rev-vdW-DF2 gives the reaction WOF4(g) + 3/2 N2H4(g) → W(s) + 3/2 N2(g) + H2O(g) + 4 HF(g) (remark: this method missed its lab check, putting depositions too far uphill) a reaction energy without zero-point or thermal corrections of 1.76 eV, a reaction free energy at 200 °C with each gas at 1 bar of -1.16 eV, a reaction free energy at 300 °C with each gas at 1 bar of -1.70 eV and a reaction free energy at 400 °C with each gas at 1 bar of -2.26 eV.
rev-vdW-DF2 gives the reaction Ru(CO)4(g) + Al(CH3)3(g) → RuAl(s) + 3/2 C2H6(g) + 4 CO(g) (remark: this method missed its lab check, putting depositions too far uphill) a reaction energy without zero-point or thermal corrections of -0.22 eV, a reaction free energy at 200 °C with each gas at 1 bar of -2.16 eV, a reaction free energy at 300 °C with each gas at 1 bar of -2.54 eV and a reaction free energy at 400 °C with each gas at 1 bar of -2.92 eV.
r²SCAN+rVV10//rev-vdW-DF2 predicts that the reaction Ti(N(CH3)2)3Cp(g) + 2 H2(g) + 2 SiH4(g) → TiSi2(s) + 3 HCN(g) + 8 CH4(g) (remark: this method missed its lab check, putting depositions too far uphill) has a reaction energy without zero-point or thermal corrections of -1.94 eV, a reaction free energy at 200 °C with each gas at 1 bar of -5.96 eV, a reaction free energy at 300 °C with each gas at 1 bar of -6.84 eV and a reaction free energy at 400 °C with each gas at 1 bar of -7.71 eV.
optB88-vdW//rev-vdW-DF2 gives the reaction MoOCl4(g) + 3 SiH3N(CH3)2(g) → MoSi2(s) + SiCl4(g) + 3 CH3NCH2(g) + 5 H2(g) + H2O(g) (remark: this method missed its lab check, putting depositions too far uphill) a reaction energy without zero-point or thermal corrections of 0.93 eV, a reaction free energy at 200 °C with each gas at 1 bar of -2.97 eV, a reaction free energy at 300 °C with each gas at 1 bar of -3.68 eV and a reaction free energy at 400 °C with each gas at 1 bar of -4.39 eV.
rev-vdW-DF2 predicts that the reaction Ru(cymene)(tmm)(g) + 14 HCHO(g) → Ru(s) + 7 C2H2(g) + 14 CO(g) + 17 H2(g) (cymene: p-cymene, tmm: trimethylenemethane) (remark: this method missed its lab check, putting depositions too far uphill) has a reaction energy without zero-point or thermal corrections of 22.96 eV, a reaction free energy at 200 °C with each gas at 1 bar of 4.26 eV, a reaction free energy at 300 °C with each gas at 1 bar of 1.13 eV and a reaction free energy at 400 °C with each gas at 1 bar of -2.05 eV.
RPBE//rev-vdW-DF2 predicts that the reaction Pt(acac)2(g) + 2 AlH3(N(CH3)3)(g) → Pt(s) + 2 AlH2(acac)(g) + 2 N(CH3)3(g) + H2(g) (acac: acetylacetonate) (remark: this method missed its lab check, putting depositions too far uphill) has a reaction energy without zero-point or thermal corrections of -3.81 eV, a reaction free energy at 200 °C with each gas at 1 bar of -5.36 eV, a reaction free energy at 300 °C with each gas at 1 bar of -5.65 eV and a reaction free energy at 400 °C with each gas at 1 bar of -5.94 eV.
optB88-vdW//rev-vdW-DF2 gives the reaction 2/7 Mo5Si3(s) + Si2H6(g) → 10/7 MoSi2(s) + 3 H2(g) (remark: not checked against measurements) a reaction energy without zero-point or thermal corrections of -1.24 eV, a reaction free energy at 200 °C with each gas at 1 bar of -2.17 eV, a reaction free energy at 300 °C with each gas at 1 bar of -2.34 eV and a reaction free energy at 400 °C with each gas at 1 bar of -2.52 eV.
r²SCAN+rVV10//rev-vdW-DF2 gives the reaction CoCp(CO)2(g) + 2/3 Si3H8(g) → CoSi2(s) + CpH(g) + 2 CO(g) + 13/6 H2(g) (remark: this method missed its lab check, putting depositions too far uphill) a reaction energy without zero-point or thermal corrections of -0.07 eV, a reaction free energy at 200 °C with each gas at 1 bar of -2.17 eV, a reaction free energy at 300 °C with each gas at 1 bar of -2.57 eV and a reaction free energy at 400 °C with each gas at 1 bar of -2.97 eV.
optB88-vdW//rev-vdW-DF2 gives the reaction CoCp2(g) + 3 Al(C2H5)3(g) → CoAl(s) + 2 AlCp(g) + 6 C2H4(g) + 3 C2H6(g) + 3/2 H2(g) (remark: this method missed its lab check, putting depositions too far uphill) a reaction energy without zero-point or thermal corrections of 3.04 eV, a reaction free energy at 200 °C with each gas at 1 bar of -2.64 eV, a reaction free energy at 300 °C with each gas at 1 bar of -3.70 eV and a reaction free energy at 400 °C with each gas at 1 bar of -4.74 eV.
rev-vdW-DF2 gives the reaction CoCp(CO)2(g) + 5 NH3(g) → Co(s) + 5 HCN(g) + 2 CO(g) + 15/2 H2(g) (remark: this method missed its lab check, putting depositions too far uphill) a reaction energy without zero-point or thermal corrections of 11.81 eV, a reaction free energy at 200 °C with each gas at 1 bar of 4.44 eV, a reaction free energy at 300 °C with each gas at 1 bar of 3.29 eV and a reaction free energy at 400 °C with each gas at 1 bar of 2.12 eV.
RPBE//rev-vdW-DF2 gives the reaction Ni(iPr-dad)2(g) + 15/2 AlI3(g) → NiAl(s) + 13/2 AlI(g) + 6 C2H2(g) + 4 HCN(g) + 16 HI(g) (iPr-dad: 1,4-diisopropyl-1,4-diazabutadiene) (remark: this method missed its lab check, putting depositions too far uphill) a reaction energy without zero-point or thermal corrections of 41.97 eV, a reaction free energy at 200 °C with each gas at 1 bar of 21.49 eV, a reaction free energy at 300 °C with each gas at 1 bar of 17.89 eV and a reaction free energy at 400 °C with each gas at 1 bar of 14.27 eV.
optB88-vdW//rev-vdW-DF2 predicts that the reaction TaH3Cp2(g) + 6 SiH2I2(g) → TaSi2(s) + cyclo[CH(SiH3)CHCHCHCH](g) + 3 SiI4(g) + 5/3 CH3CCH(g) + 31/6 H2(g) (remark: this method missed its lab check, putting depositions too far uphill) has a reaction energy without zero-point or thermal corrections of 1.68 eV, a reaction free energy at 200 °C with each gas at 1 bar of -0.50 eV, a reaction free energy at 300 °C with each gas at 1 bar of -0.92 eV and a reaction free energy at 400 °C with each gas at 1 bar of -1.35 eV.
rev-vdW-DF2 gives the reaction 4 W(s) + Zn(C2H5)2(g) → 4 WC(s) + Zn(s) + 5 H2(g) (remark: this method missed its lab check, putting depositions too far uphill) a reaction energy without zero-point or thermal corrections of -1.54 eV, a reaction free energy at 200 °C with each gas at 1 bar of -4.38 eV, a reaction free energy at 300 °C with each gas at 1 bar of -4.76 eV and a reaction free energy at 400 °C with each gas at 1 bar of -5.14 eV.
optB88-vdW//rev-vdW-DF2 predicts that the reaction Sc(acac)3(g) + SiCl4(g) → ScSi(s) + 9/2 C2H2(g) + 6 CO(g) + 4 H2(g) + 4 HCl(g) (acac: acetylacetonate) (remark: this method missed its lab check, putting depositions too far uphill) has a reaction energy without zero-point or thermal corrections of 27.73 eV, a reaction free energy at 200 °C with each gas at 1 bar of 13.93 eV, a reaction free energy at 300 °C with each gas at 1 bar of 11.49 eV and a reaction free energy at 400 °C with each gas at 1 bar of 9.05 eV.
optB88-vdW//rev-vdW-DF2 predicts that the reaction HfI4(g) + 1/2 Si2Cl6(g) + 7/2 H2(g) → HfSi(s) + 3 HCl(g) + 4 HI(g) (remark: this method missed its lab check, putting depositions too far uphill) has a reaction energy without zero-point or thermal corrections of 6.04 eV, a reaction free energy at 200 °C with each gas at 1 bar of 4.54 eV, a reaction free energy at 300 °C with each gas at 1 bar of 4.25 eV and a reaction free energy at 400 °C with each gas at 1 bar of 3.96 eV.
RPBE//rev-vdW-DF2 predicts that the reaction MoCp2Cl2(g) + 6 H2(g) → Mo(s) + 5 C2H4(g) + 2 HCl(g) (remark: this method missed its lab check, putting depositions too far uphill) has a reaction energy without zero-point or thermal corrections of -0.43 eV, a reaction free energy at 200 °C with each gas at 1 bar of -0.82 eV, a reaction free energy at 300 °C with each gas at 1 bar of -1.03 eV and a reaction free energy at 400 °C with each gas at 1 bar of -1.22 eV.